Calculated properties

formula  space group  method  result
Ta3AsP6O24  R3  r2SCAN  occupation n_3p per P atom 1.0; band center ε_3p − E_VBM of occupied P states -6.34 eV; occupation n_2p per O atom 5.0; band center ε_2p − E_VBM of occupied O states -4.10 eV
Pt2Mo3N  No. 213  r2SCAN  occupation n_4d per Mo atom 5.0; mean energy of the filled molybdenum 4d states measured from the Fermi level -3.14 eV; occupation n_5d per Pt atom 8.8; mean energy of the filled platinum 5d states measured from the Fermi level -4.24 eV; occupation n_2p per N atom 4.0; mean energy of the filled nitrogen 2p states measured from the Fermi level -6.07 eV
Ni5Na2O10  No. 2  r2SCAN+U  occupation n_3d per Ni atom 8.0; band center ε_3d − E_VBM of occupied Ni states -4.11 eV; occupation n_2p per O atom 4.9; band center ε_2p − E_VBM of occupied O states -3.71 eV
Ir2WTa  No. 51  r2SCAN  occupation n_5d per Ta atom 3.9; mean energy of the filled tantalum 5d states measured from the Fermi level -3.13 eV; occupation n_5d per W atom 4.9; mean energy of the filled tungsten 5d states measured from the Fermi level -3.18 eV; occupation n_5d per Ir atom 7.9; mean energy of the filled iridium 5d states measured from the Fermi level -3.56 eV
MnTiF6·6H2O  R-3  r2SCAN+U+rVV10  occupation n_3d per Mn atom 5.2; band center ε_3d − E_VBM of occupied Mn states -1.67 eV; occupation n_3d per Ti atom 1.7; band center ε_3d − E_VBM of occupied Ti states -5.96 eV; occupation n_2p per O atom 5.1; band center ε_2p − E_VBM of occupied O states -5.09 eV
TlNaTeBr6  No. 163  r2SCAN+rVV10  occupation n_6s per Tl atom 1.9; band center ε_6s − E_VBM of occupied Tl states -3.65 eV; occupation n_6p per Tl atom 0.8; occupation n_5s per Te atom 2.0; band center ε_5s − E_VBM of occupied Te states -11.30 eV; occupation n_5p per Te atom 2.8
PtNiCoTa  No. 47  r2SCAN  occupation n_5d per Pt atom 8.9; mean energy of the filled platinum 5d states measured from the Fermi level -4.95 eV
TaAm2ScO7  No. 74  r2SCAN  occupation n_3d per Sc atom 1.1; band center ε_3d − E_VBM of occupied Sc states -4.52 eV; occupation n_6d per Am atom 1.1; band center ε_6d − E_VBM of occupied Am states -5.06 eV; occupation n_5f per Am atom 6.3; band center ε_5f − E_VBM of occupied Am states -1.09 eV